First-principles data

β-Ga2O3, Te substituting for O (Te_O), charge +1, spin 1/2, on the O site with 3 Ga at a mean 1.91 Å, about Cs symmetry, nucleus: Ga with 4 O at 1.82 to 1.89 Å, 3.12 Å from the atom with the most spin, mean of 2 alike by PBEsol on HSE06 geometries (remark: this charge is never the stable one) → ⁶⁹Ga quadrupole coupling constant 18.2 MHz, Voronoi spin population of the atom 0.010 electrons
one C atom on free-standing graphene with a four-atom hole (one C and its three neighbours) by r²SCAN+rVV10 (remark: r2SCAN+rVV10 missed the one such barrier measured; the atom falls into the opening, which then holds it; leaving the opening costs more; changing places with one of the sheet's atoms may be far easier) → activation barrier for migration from the landing site through the 2D layer 0.00 eV
wurtzite GaN, N–B defect pair (N_i–B_Ga), charge 0, Cs symmetry, local vibrational mode: the 5th highest of 10 by r2SCAN (remark: may lie within the host's longitudinal optical band) → harmonic vibrational wavenumber 754 cm⁻¹, harmonic LVM frequency (defect nitrogen as ¹⁵N instead of ¹⁴N) 753 cm⁻¹, mode wavenumber in the harmonic approximation (defect B as B-10 rather than B-11) 760 cm⁻¹
SiH3N(CH3)2 adsorbed on Ru/Si-terminated CsCl-type RuSi(110) precovered with 2.1 tmm per nm², 0.97 nm² cell, tmm: trimethylenemethane by rev-vdW-DF2 (remark: an adsorbed state may be short-lived; it may split as it lands) → nearest surface Ru distance from adsorbate Si 2.41 Å, nearest-neighbor distance from adsorbate Si to surface Si 2.89 Å, nearest surface Ru distance from adsorbate H 1.68 Å, C–N bond length in the adsorbate 1.46 Å, N–Si bond length in the adsorbate 1.77 Å, longest Si-H bond length in the adsorbate 1.84 Å
N_O near the a-SiO2/a-InGaZnO4 interface, 1.3 Å from interface 1 in a-InGaZnO4, coordinated by 1 Ga and 2 In by r2SCAN (remark: one site in one model; the glass itself may hold the carrier; includes a wider rearrangement of the stack; a lower state of another sort isn't counted; not converged with the cell's size; an unsure charge correction; the same calculation in HSE06 missed its lab check) → Et − Ev (+5/0), a-InGaZnO4 0.94 eV
amorphous In-Ga-Zn-O (In:Ga:Zn = 2:3:1), In atom (bonded to 4 O at 2.05 to 2.14 Å), defect-free, melt-quenched sample 3 by r²SCAN with semicore states (remark: such values missed their lab check, which had only other elements; a learned potential made the glass; the sign means little, as η is near 1) → ¹¹⁵In C_Q -293 MHz
Ge DB (back bonds: 2 Ge, 1 O) + Cl near the Al2O3/Ge(001) interface, interface 2 (lower Ge(001) face in contact with Al2O3), 0.2 Å into the Ge by HSE06 (remark: one site in one model) → spin-only total magnetic moment of the supercell, charge state -1 1 μB, minimum bond length at the Cl atom (Cl–Ge bond), charge state -1 2.311 Å, intrinsic atomic orbital charge, Cl atom, q = -1 -0.24 e, largest local magnetic moment by Hirshfeld analysis, on Ge, charge state -1 0.32 μB
polar Pca2₁ phase of Hf0.5Zr0.5O2 with 6.25 cat.% Al and 6.25 cat.% P, zero pressure, one Hf14Zr14Al2P2O64 SQS by r²SCAN+rVV10 (remark: not checked against measurements) → theoretical electronic band gap (counting any defect levels) 4.28 eV
zinc-blende BAs, H interstitial (H_i), charge +1, Cs symmetry, local vibrational mode: the highest of 3, an asymmetric B-H-As stretch by PBEsol at r²SCAN's lattice (remark: rough, as the stretch pulls hard on its neighbours) → vibrational wavenumber in the harmonic approximation using a cell with 64 sites and a single k point 2176 cm⁻¹
elementary step *SiClI → *SiI + *Cl on the Ni/Si-terminated (010) facet of NiSi in the cell setting with b < a < c by RPBE//rev-vdW-DF2 (remark: not checked against measurements) → reaction energy E_rxn, non-interacting separate adsorbates -0.29 eV
As vacancy close to the GaAs(110)/HfO2 interface, site 0.9 Å inside GaAs from interface 1, where the upper (110) face of GaAs meets HfO2, with 3 Ga and 1 Hf nearest neighbours by HSE06 (remark: one site in one model; one charge is only metastable; includes a wider rearrangement of the stack; not converged with the cell's size; this method missed its lab check; includes rebonding) → ε_vert(+2→+1) − E_VBM(GaAs) 0.73 eV, relaxation energy after the vertical transition from charge +2 to +1 1.68 eV, total mass-weighted displacement, +2/+1 29.9 amu^½ Å
polar o-Hf0.5Zr0.5O2 with 6.25% of the cations replaced by Sn, uniform switching through the tetragonal structure, (001) film, ε_biax = 0%, one quasirandom Hf15Zr15Sn2O64 cell by r²SCAN+rVV10 (remark: not checked against measurements) → barrier height for polarization switching 60.7 meV per formula unit, ΔE(reversed − initial), same dopant site occupancy 1.3 meV per formula unit, Ps = ΔP/2 along the c axis 52.2 μC/cm²
reaction SiN(CH2CH(CH3)(O))(CH3)2* → dmap* + Si* on Ni(111), dmap: 1-dimethylamino-2-propoxide by RPBE//rev-vdW-DF2 (remark: not checked against measurements) → reaction energy E_rxn, non-interacting separate adsorbates -0.11 eV
MgZnO2 (Pmc21) with 6.25% of the Zn sites occupied by Sb (1.3×10²¹ cm⁻³), ordered alloy, neutral dopant supercell, cell not relaxed after doping (undoped r2SCAN lattice), m site, no spin-orbit by LAK on r²SCAN geometries (remark: not checked against measurements; another form is close in energy, and other methods may prefer it; the Fermi level is uncertain) → Fermi level position above the CBM 0.678 eV
Ru(acac)2(CO)2 adsorbed on Ru(0001) precovered with 23.9 B per nm², 1.59 nm² cell, acac: acetylacetonate by rev-vdW-DF2 (remark: the surface itself rearranges; the search may have missed a lower arrangement of the layer) → nearest surface B distance from adsorbate O 1.44 Å, nearest surface B distance from adsorbate C 1.56 Å, length of the longest C-C bond within the adsorbed species 1.51 Å, longest Ru-O bond length in the adsorbate 2.23 Å, longest C-O bond length in the adsorbate 1.38 Å, longest Ru-C bond length in the adsorbate 1.93 Å
orthorhombic ZrSi2 in Cmcm, B diffusing interstitially, host Si pushed off its site and replaced by B in the relaxed initial state by r²SCAN+rVV10 on rescaled r²SCAN geometries (remark: not checked against measurements; an unconverged hop may be higher) → 3D migration energy barrier Em without zero-point correction 1.28 eV, Em for 3D diffusion (incl. r2SCAN ZPE) 1.29 eV
fluorine-terminated silicon (111) with one fluorine atom on each outermost silicon atom, surface Si atom (bonded to 3 Si, and to Cl of the adsorbate; 1.6 Å below the adsorbate-free surface's top heavy atom) beside reacted AlMe2Cl (turned into C2H6AlClF (with F from the slab, on Si)), at a coverage of 0.87/nm² by r²SCAN on r²SCAN+rVV10 geometries (remark: an idealized termination; other products may be lower) → ground-state QTAIM charge of Si 0.44 e, Bader charge on Si in the core-hole state, including the charge of the hole -0.64 e
reaction Rh(EtCp)(CO)2* → Rh(CO)2* + (EtCp)* on Rh(111) by harmonic transition-state theory on r²SCAN+rVV10//rev-vdW-DF2 (remark: the same calculation in rev-vdW-DF2 missed its lab check on barriers; a ligand is bound by another atom than usual; it probably has a faster way to split; DFT didn't follow the whole path; the slab's lower magnetic state isn't used) → base-10 logarithm of the per-site reverse rate constant in s⁻¹ at 300 °C and unit coverages 3.5
HfO2/Si(001), O atom (bonded to 3 Hf at 2.03 to 2.27 Å; 4.6 Å from the defect's centre; 3.3 Å into the amorphous HfO2 from the interface) at an O vacancy with added H (charge +1; 1.7 Å into the amorphous HfO2 from the interface) in a stack by PBEsol ΔSCF on HSE06 geometries (remark: atoms' shifts narrowly missed their lab check; one small model of the interface; atoms move off their sites; the passivant doesn't stay bonded at the defect) → O 1s core-electron binding energy shift (ΔCEBE), zeroed at the interior average of the amorphous HfO2 film without the defect -0.39 eV, O 1s initial-state shift with respect to the average binding energy in the interior of the amorphous HfO2 without the defect -0.21 eV, final-state relaxation component of the oxygen 1s photoemission shift from the average line inside the amorphous HfO2 before the defect is introduced -0.18 eV
amorphous In-Zn-O with In:Zn = 1:3, O atom (bonded to 4 Zn at 1.90 to 2.02 Å), defect-free, melt-quenched sample 6 by r²SCAN with semicore states (remark: such values missed their lab check; a learned potential made the glass) → C_Q (e²qQ/h) of ¹⁷O 1.66 MHz
calcium-doped tetragonal Hf0.75Zr0.25O2 (space group P42/nmc) with Ca on 6.25% of its cation sites and compensating vacancies on 3.12% of its O sites, zero pressure, one Hf23Zr7Ca2O62 SQS by HSE06 on r²SCAN+rVV10 geometries (remark: not checked against measurements; the tetragonal cell is distorted, and is tetragonal only on average) → theoretical electronic band gap (counting any defect levels) 5.67 eV
amorphous In-Zn-O with In:Zn = 5:1, O atom (bonded to 3 In at 2.02 to 2.16 Å), defect-free, melt-quenched sample 7 by LAK on r²SCAN geometries (remark: such values missed their lab check; a learned potential made the glass) → C_Q (e²qQ/h) of ¹⁷O 4.69 MHz
reaction AlH3(N(CH3)3)* → AlH3* + N(CH3)3* on Al/Rh-terminated RhAl(110) precovered with 15.8 Al per nm², periodic surface cell of 1.01 square nanometres by harmonic transition-state theory on rev-vdW-DF2 (remark: this method missed its lab check on clean surfaces' barriers; the surface itself rearranges; an adsorbed state may be short-lived; the barrier may be too high, as the path starts above the reactants' lowest state; may be too fast, as any rise to the separated fragments isn't counted) → log10 of the forward rate constant in s⁻¹ at 200 °C 5.1, log10 of the forward rate constant in s⁻¹ at 300 °C 6.5, log10 of the forward rate constant in s⁻¹ at 400 °C 7.5
tetragonal W2N in I4_1/amd, isolated 1.13 nm thick (101) slab, 18-atomic-layer slab, W-terminated on both sides, each cut 0.94 Å above the next N/W layer by PBEsol on rescaled r²SCAN geometries (remark: functionals differ widely on its moments) → highest atom-resolved magnetic moment 0.00 μB
aqueous-phase rupture of the Si–N linkage in Si(CH2SiH3)(OH)2-NHSiH3, a cluster mimicking SiCN, by HF2⁻ in the presence of NH4⁺, microsolvated by 3 additional H2O, c(preassociated etchant) = 1 mol/L, associative path by ωB97M-V/SMD//B3LYP-D4 (remark: this method missed its lab check; the change with temperature is unreliable; ωB97M-V's Si-N barriers are far below those from measured etch rates) → free energy of activation ΔG_act (80 °C, max. rise from reactants or any prior minimum) 69.3 kJ mol⁻¹, log10(k_Eyring/s⁻¹) per bond at 80 °C with 1 mol/L pre-associated etchant 2.6
amorphous In-Ga-O with In:Ga = 1:5, In atom (bonded to 6 O; 3.89 Å from the defect) at an O vacancy (charge 0; the missing O was bonded to 1 In and 2 Ga; nearest metals Ga at 1.5 Å, Ga at 1.7 Å, In at 2.2 Å, Ga at 3.5 Å and Ga at 3.6 Å) by r2SCAN (remark: such values missed their lab check, which had only other elements; a learned potential made the glass) → ¹¹⁵In C_Q 252 MHz, electric-field-gradient (EFG) asymmetry η 0.58
reaction Hf(cyclo[CCHCHCHCH])(NH)Cl* → Hf(cyclo[CCHCHCHCH])Cl* + NH* on Hf/N-terminated HfN(100) by rev-vdW-DF2 → length of the breaking Hf-N bond in the transition state 3.09 Å, rigid-slab imaginary frequency at the first-order saddle point, given as a positive number 82 cm⁻¹, net adsorbate charge at the transition state from Bader analysis -1.40 e, change in forward activation energy on including zero-point energy -0.02 eV
trigonal Ni2Al3 in P-3m1, Ar diffusing interstitially, at the highest saddle for diffusion in three dimensions, Ar next to 4 Al and 3 Ni, host Ni/Al displaced off the lattice sites by r2SCAN → q_Bader(Ar) -0.22 e, argon atomic volume V from Bader partitioning 17.8 Å³
α-cristobalite SiO2(101) with 4.9 single silanols per nm², band of the antisymmetric N-C stretch of CH3 bonded to N (mixed with the rock of CH3 bonded to N; 3 modes per cell) at the reacting site before the step O-Mo(NMe2)3* → O-MoH(NMe2)2* + MeN=CH2 (earlier: Mo(NMe2)4 binds at O-H and loses NMe2 as HNMe2), 1.6 nm² cell by r²SCAN+rVV10 (remark: such values missed their lab check in r2SCAN+rVV10) → ν̃_harm of the band's lowest-wavenumber component 1151 cm⁻¹, harmonic wavenumber of the highest mode in the band 1176 cm⁻¹
tetragonal Ru2Al3 in I4/mmm, isolated 1.26 nm thick (101) slab, 21 atomic planes thick, aluminum outermost on each side, initially 0.58 Å from the aluminum plane beneath, conduction along [010] at 300 K by RPBE on rescaled r²SCAN geometries (remark: not checked against measurements) → ballistic Landauer conductance per width 8.34 G₀/nm, ballistic electrical conductance divided by cross-section area 0.505 ×10¹⁵ S/m², area-normalized ballistic conductance relative to bulk 1.06, conductivity ratio σ/σ_bulk assuming equal, constant relaxation times 0.772
homogeneous gas reaction VOCl3 + BCl3 → V(BCl2O)Cl4 (addition route) by ωB97M-V//ωB97X-D3(BJ) (remark: not checked against measurements) → H(TS) − ΣH(isolated starting reactants) at 298 K for step 2 of 2 on the singlet path 66.1 kJ mol⁻¹
Si(OH)3-C6H5 cluster (modelling a low-k film, as deposited or after a plasma) undergoing Si-C bond cleavage by HF2⁻ in water, 1 M etchant, 3 more waters treated explicitly, associative channel by r²SCAN-D4/SMD//B3LYP-D4 (remark: this method missed its lab check) → free energy of activation ΔG_act (25 °C, max. rise from reactants or any prior minimum) 102.8 kJ mol⁻¹, log10 of the Eyring rate constant per bond (s⁻¹) at 25 °C and 1 M etchant -5.2